Compound  Symmetry  Case  Method  Remark  Result
gas-phase reaction AgCl(CO) → AgCl + CO  -  -  r²SCAN-D4//PBE0-D3(BJ)  not checked against measurements  bond dissociation enthalpy at 298 K 136.5 kJ/mol
O(ads) on Rh(111) predosed with O to 10.2 atoms per nm²  -  slab area 1.57 × 10⁻¹⁴ cm² per cell  rev-vdW-DF2  this method missed its lab check on clean surfaces; the clean surface's cell may differ in width  change in adsorption energy from the clean surface (positive if weaker) 0.93 eV
4H-SiC  P63mc  Cl on C's site, on the 2b site with 4 Si neighbours at a mean 1.88 Å  DD-RSH-CAM  this charge state isn't settled  distance from the Cl atom to its nearest neighbour, Si (charge -1) 2.19 Å; displacement of the Cl atom from the lattice site (charge -1) 0.02 Å
a-InGaZnO4  -  O atom (neighbours Ga at 1.83 Å (which has 4 O), In at 2.11 Å (6 O), In at 2.18 Å (6 O), In at 2.27 Å (6 O)), pristine, quenched model 5, 1 eV broadening, energies calibrated against the measured ZnO peak  LAK with a full core hole on r²SCAN geometries  not checked against measurements; a learned potential made the glass  peak cross-section of the O K-edge absorption (1st of 2 peaks) 0.93 Mb; peak cross-section of the O K-edge absorption (2nd of 2 peaks) 0.95 Mb
amorphous In-Zn mixed oxide with a molar In-to-Zn ratio of 5:1  -  O atom (bonded to 3 In and 1 Zn; 2.90 Å from the defect) at an O vacancy (charge 0; the missing O was bonded to 1 In and 2 Zn; nearest metals In at 1.7 Å, Zn at 1.7 Å, Zn at 2.6 Å, In at 3.5 Å and In at 3.6 Å)  r2SCAN  not checked against measurements; a learned potential made the glass; with the core hole its sign may differ  initial-state O 1s binding-energy shift (relative to its element's mean in the defect-free film) 0.14 eV; initial-state O 1s binding-energy shift (relative to the same atom without the defect) 0.13 eV
the gas-phase reaction SiH4 + NH3 → SiH3(NH2) + H2  -  -  ωB97M(2)//PBE0-D3(BJ)  -  reaction enthalpy at 298 K -29.1 kJ/mol
a-Ga2O3  -  Ga atom (bonded to 4 O and 1 H; to 4 O without the defect; 1.85 Å from the defect) at interstitial H (charge -1; as H on metal; nearest metals Ga at 1.6 Å, Ga at 1.9 Å, Ga at 2.8 Å, Ga at 2.9 Å and Ga at 2.9 Å)  r2SCAN  not checked against measurements; a learned potential made the glass; usually not the lowest form at this charge; without the cell's charged background, about 0.2 eV higher per unit of positive charge; with the core hole its sign may differ  initial-state Ga 1s binding-energy shift (relative to its element's mean in the defect-free film) 0.08 eV; initial-state Ga 1s binding-energy shift (relative to the same atom without the defect) 0.04 eV
O adatom on the Si-terminated PtSi(011) surface  -  axes b < a < c, the most weakly bound atom of an adsorbed layer of 10.1 O atoms/nm² (8 per cell), with the others left on the surface, most stable site  rev-vdW-DF2  metastable, as a structure with a displaced host atom lies over 1 eV lower  vibrational frequency of O in the fixed host (lowest of three modes) 195 cm⁻¹; vibrational frequency of O in the fixed host (middle of three modes) 242 cm⁻¹; vibrational frequency of O in the fixed host (highest of three modes) 818 cm⁻¹
Ni(cyclo[C(CHCH3)CHCHCHCH])* dissociation on Si-terminated NiSi2(111) (forming Ni* + cyclo[C(CHCH3)CHCHCHCH]*)  -  -  harmonic transition-state theory on rev-vdW-DF2  this method missed its lab check on barriers; a bond is so stretched that an adsorbate may be little more than its pieces  log10 of the forward rate constant in s⁻¹ (200 °C) 11.7; log10 of the forward rate constant in s⁻¹ (300 °C) 11.8; log10 of the forward rate constant in s⁻¹ (400 °C) 11.9
2H-WSe2  -  defect pair of Se-site P and the Se vacancy (P_Se–V_Se), 2H, expt. lattice, q = 0, defect point group C_3v  r2SCAN  -  mean distance from P to 3 W neighbours (for the defect's P) 2.351 Å; net spin moment 1 μB
gas-phase reaction MoH2Cp2 + SiH3OSiOSiH3 → MoH(SiH(OSiH3)2)Cp2  -  second reactant: a molecular model of a twofold Si, which is a silylene; surface modeled: silica  ωB97X-D3(BJ)  -  reaction entropy at 298 K and 1 bar -197.4 J/(mol K); zero-point contribution to the reaction enthalpy 10.5 kJ/mol
fragmentation of adsorbed Al(C2H5)2(CH3) into Al(C2H5)(CH3) and C2H5 adspecies on Al-terminated Al3Ta(110)  -  -  harmonic transition-state theory on RPBE//rev-vdW-DF2  -  log10 of the forward rate constant in s⁻¹ (200 °C) 11.7; log10 of the forward rate constant in s⁻¹ (300 °C) 11.9; log10 of the forward rate constant in s⁻¹ (400 °C) 12.1; log10 of the backward rate constant in s⁻¹ (300 °C, per site at unit coverages) 8.8; log10 of the reaction probability per collision from the gas (300 °C) -7.0